DFT results

Calculations on TiI4 adsorbed on SiOCH model surface of methylated a-SiO<sub>2</sub> (2.8 Si-CH<sub>3</sub>/nm², 1.4 OH/nm²) (lateral cell area: 1.45 nm²) with transition-state theory on HSE06-D3(BJ)//r²SCAN+rVV10 (remark: not checked against measurements; one patch of a glass that a learned potential made; the slab may have a lower form) yield an Arrhenius activation energy for molecular desorption (250 °C) of 0.80 eV, a log10(k<sub>des</sub>/s⁻¹) for molecular desorption at 150 °C of 7.7, a log10(k<sub>des</sub>/s⁻¹) for molecular desorption at 250 °C of 9.6, a log10(k<sub>des</sub>/s⁻¹) for molecular desorption at 350 °C of 10.8 and a log10(k<sub>des</sub>/s⁻¹) for molecular desorption at 450 °C of 11.7.